First-principles data

Compound; Method; Remark; Result
a-Si17.2Y16.5La2.9O63.4; a learned potential; -; "specific mass 4.075 g/cm^3; atomic number density 72.863 atoms/nm³; mean cation coordination number 5.493"
amorphous Zn68W20Ge12 oxide; r²SCAN+rVV10; a learned potential made the glass; specific mass 5.87 g/cm^3
amorphous antimony-tellurium-selenium (26 at.% Sb, 58 at.% Te and 16 at.% Se); r²SCAN+rVV10; a learned potential made the glass; "gravimetric density 5.733 g/cm^3; modulus of elasticity in tension 21.272 GPa; average CN 2.497; bond length averaged over all bonds 2.824 Å; formation energy -0.010 eV atom⁻¹"
Co9P amorphous alloy; DFT-r2SCAN; a learned potential made the glass; "gravimetric density 8.519 g/cm^3; average CN 12.39; bond length averaged over all bonds 2.491 Å; formation energy 0.009 eV atom⁻¹"